First-principles data

gaseous GeMeI2, name: diiodo(methyl)germanium by PBE0-D3(BJ)//ωB97X-D3(BJ) (remark: not checked against measurements; probably a little low, as the bonds to iodine come out too short) => vertical EA 2.13 eV, vertical detachment energy (VDE) of the anion 3.37 eV
gaseous Mn(EtCp)2, name: bis(ethylcyclopentadienyl)manganese by PBE0-D3(BJ)//ωB97X-D3(BJ) (remark: not checked against measurements; a ground state's spin is unsure) => vertical EA 0.16 eV
gaseous CuF(NH2), name: amidofluorocopper by r²SCAN-D4//ωB97X-D3(BJ) (remark: not checked against measurements; the double hybrid and the other functionals disagree) => vertical EA 1.88 eV, electron affinity E(optimized neutral) − E(optimized anion) 2.02 eV, vertical detachment energy (VDE) of the anion 2.50 eV
gaseous GeHI, name: iodogermylene by PBE0-D3(BJ)//ωB97X-D3(BJ) (remark: not checked against measurements; probably a little low, as the bonds to iodine come out too short) => vertical EA 1.39 eV, vertical detachment energy (VDE) of the anion 1.64 eV